Calculated properties

β-Ni2P2O7 / r2SCAN+U / density 4.18 g/cm³ / energy above competing phases 10 meV/atom [measured: density = 4.1698 g/cm³ (β, single crystal, 853 K, X-ray density, high-temperature Weissenberg X-ray)]
orthorhombic Y3MgN (space group Imma, no. 74) / r²SCAN / density 4.37 g/cm³ / energy above competing phases 0 meV/atom / cohesive energy 4.60 eV/atom / states at Fermi level 0.52 per eV per atom
tetragonal Fe4Al3Si (space group P4/mmm, no. 123) / r²SCAN / density 5.82 g/cm³ / energy above competing phases 30 meV/atom / cohesive energy 4.49 eV/atom / states at Fermi level 0.38 per eV per atom
B2 DyMg / r²SCAN / density 5.70 g/cm³ / states at Fermi level 1.28 per eV per atom
monoclinic Na4MgSi2Se6 (space group C2, no. 5) / r²SCAN / density 3.50 g/cm³ / energy above competing phases -15 meV/atom / cohesive energy 3.48 eV/atom [measured: density = 3.506 g/cm³ (monoclinic, from X-ray cell)]
CaB2C6 (space group P6/mmm) / r2SCAN+rVV10 / density 2.17 g/cm³ / energy above competing phases 38 meV/atom / cohesive energy 6.99 eV/atom / states at Fermi level 0.04 per eV per atom
orthorhombic SbSe2 (space group Cmc2_1, no. 36) / r2SCAN+rVV10 / density 5.80 g/cm³ / energy above competing phases 16 meV/atom / cohesive energy 2.96 eV/atom
G-phase Ta6Co16Si7 / r²SCAN / density 10.74 g/cm³ / energy above competing phases -30 meV/atom / cohesive energy 5.86 eV/atom / states at Fermi level 0.70 per eV per atom